Calculated properties

LC-ωPBE-D3(BJ)/SMD//B3LYP-D4 run on Si–Si bond-breaking reaction between HF2⁻ and SiH(GeH3)2-SiH3, a cluster model for SiGe, in water, explicit solvation by 3 further H2O, 1 mol dm⁻³ etchant, direct mechanism involving no adduct, as an alternative to the lowest route found (remark: this method missed its lab check) finished: Gibbs energy of activation at 25 °C taken as the largest increase from the reactants or any preceding minimum = 134.2 kJ mol⁻¹
B2GP-PLYP-D3(BJ)//ωB97X-D3(BJ) run on the gas-phase ion-pair formation e⁻ + AsH2(tBu) → AsH2⁻ + tBu⁺ + e⁻ (remark: not checked against measurements) finished: thermochemical threshold at 0 K = 7.97 eV
r2SCAN+rVV10 run on BaTiO3(001) thin-film capacitor (polar tetragonal P4mm phase) with TiN(001) electrodes at zero bias (short circuit), 17 cation planes thick, ending in BaO, rock-salt TiN strained to fit the film, abrupt single-domain model, at the interface that the polarization points toward (remark: not checked against measurements; the electrode is strained by up to 6.1%) finished: interfacial Ba–Ti contact density (Ba in the film, Ti in the electrode) = 31.8 per nm², minimum Ba(film)–Ti(electrode) interatomic distance d_min = 3.12 Å, mean interfacial bond length between film Ba and electrode Ti = 3.91 Å, interfacial Ba–N contact density (Ba in the film, N in the electrode) = 25.4 per nm², minimum Ba(film)–N(electrode) interatomic distance d_min = 3.39 Å, mean interfacial bond length between film Ba and electrode N = 3.39 Å
r2SCAN-D4//ωB97X-D3(BJ) run on gas-phase dissociative electron attachment e⁻ + Ta(NtBu)(NMe2)2 → Ta(NMe2)2 + NtBu⁻ (remark: not checked against measurements) finished: thermochemical threshold at 0 K = 5.72 eV
HSE06-D3//r2SCAN+rVV10 run on atomic O adsorbed on fluorinated β-Ga2O3(010), with 2.9 terminal F and 8.7 bridging F per nm², 0.73 adsorbates per nm² (remark: not checked against measurements; the surface is metastable, as it has a lower form; a bond of the surface opens) finished: ΔE_ads (negative means binding) = -1.32 eV, Ead referenced to 0.5 O2 = 1.39 eV
rev-vdW-DF2//r2SCAN+rVV10 run on adsorbed Mo(CO)6 on the hydroxylated (-111) surface of monoclinic ZrO2, with 4.5 bridging OH groups per nm², non-dissociative adsorption, θ = 0.75 nm⁻² (remark: not checked against measurements) finished: ΔE_ads (negative means binding) = -0.51 eV
r2SCAN with semicore states run on a-InGaZnO4 model prepared by cooling at 270 K/ps, O atom (bonded to 1 Ga and 2 Zn at 1.84 to 1.92 Å), melt-quench model no. 2, without defects (remark: such values missed their lab check; a learned potential made the glass) finished: ¹⁷O quadrupolar coupling constant C_Q = 4.94 MHz
DFT (r2SCAN) run on a-InGaZnO (In:Ga:Zn = 10:1:1), In atom (neighbours O at 2.07, 2.08 and 2.09 Å; nearest metal In at 3.20 Å; 1.69 Å from the defect) with the most spin in its sphere at an O vacancy (charge +1; the missing O was bonded to 3 In; nearest metals In at 1.7 Å, In at 2.1 Å, In at 2.7 Å, In at 3.0 Å and In at 3.5 Å) (remark: not checked against measurements; a learned potential made the glass; the structure isn't a minimum in HSE06; this method's Ga and In couplings were 30 to 70% too small in two measured radicals; the isotropic part lacks core polarization; this form is never the stable one in HSE06) finished: isotropic hyperfine parameter a for In-115 = 2895 MHz, weakest principal hyperfine coupling to the indium-115 nucleus = 2801 MHz, principal hyperfine parameter Aii of ¹¹⁵In (second largest in magnitude) = 2803 MHz, largest-magnitude principal value of the ¹¹⁵In hyperfine tensor = 3082 MHz